Computed values

Within r2SCAN+rVV10, Ag(100) (Fm-3m)/NaI(100) (Fm-3m) is found to have a minimum distance across the interface d_min of 3.08 Å and an interface dipole barrier of 0.954 eV.